Calculated properties

Calculations on a neutral Sc vacancy (V_Sc) (next to 6 Se) in Sc2Sb4Se6Te3 (P1) (cell size N_atoms = 30) with r2SCAN+D3(BJ) yield a mean radial displacement of the defect's first coordination shell (positive outward) of 0.177 angstrom and a maximum atomic displacement in the host lattice of 0.665 angstrom. Calculations on a (1 0 0)-oriented RhCuAl4 surface (I422) (12.0 Å thick layer) with PET-OMAD-S (machine-learned potential) yield a surface energy σ of 1.67 J m⁻². With LAK, we obtain for a (0 0 1)-oriented barium germanate surface (P212121) (12.8 Å thick layer) (remark: doubtful: it includes the strain energy of another functional's geometry) a surface energy σ of 0.47 J m⁻². With PBE, we obtain for a Cu dopant on a Mg site (Cu_Mg) in magnesium fluoride (Imma) (1 of 8 replaced) a net spin magnetisation per cell of 1 μB and a maximum spin magnetic moment on a single atom of 0.742 μB. Calculations on a neutral N vacancy (V_N) (site 2 of 8) in HfSi2N4 (Pm) (cell size N_atoms = 28) with LDA (remark: doubtful) yield a net spin magnetisation per cell of 0.119 μB and a maximum spin magnetic moment on a single atom of 0.022 μB. In the lab, MoTe2 (P63/mmc) shows an ionisation energy of 4.9 eV ((0001) face, photoemission). With LDA, we obtain for a sheet of 2H-MoTe2 (P63/mmc) (4 layers) a valence band maximum below the vacuum level of 4.96 eV. Calculations on a thin (110)-oriented layer of WGeSi (roughly 9 Å in thickness, outermost Ge sites occupied by Ta) with LDA yield a vacuum work function of 5.04 eV. With PBE+D3, we obtain for a (11-20)-oriented ZnSiPAs surface (R3m) (7.8 Å thick layer) an electron affinity (EA) of 4.85 eV. With PBEsol, we obtain for CoWP (Pnma) a volume of 11.9 A^3/atom. With PBE, we obtain for Zr3WCo2Si3 (Amm2) a volume of 15.5 A^3/atom. Calculations on a Mg dopant on a Na site (Mg_Na) in Na2Ti2Sb2O (I4/mmm) (25% Mg doping) with PBEsol yield a cell length a of 4.112 angstrom, a c-axis length of 16.02 angstrom, a doped-site bond distance d_avg, averaged over the 6 nearest neighbours of 2.945 angstrom and an atomic volume change ΔΩ/Ω0 of -3.159 %. With PBE, we obtain for a (1 0 0)-oriented YSc4N5 surface (C2/m) (18.8 Å thick layer) a surface energy σ of 2.78 J m⁻².